According to r²SCAN, non-crystalline Zr₂₄.₃La₁₃.₇O₄₇.₇N₁₄.₃ (remark: a learned potential made the glass) has an εs of 27.3.
At the r²SCAN level, amorphous Si41B36Zr23 oxide (remark: a learned potential made the glass) shows an εs of 6.36.
At the r²SCAN level, non-crystalline Ta₂₇.₅Y₁.₄O₇₁ (remark: a learned potential made the glass) shows an εs of 20.0.
At the r²SCAN level, non-crystalline Al₂₈.₇Mg₁₄.₁O₅₇.₂ (remark: a learned potential made the glass) shows an εs of 8.38.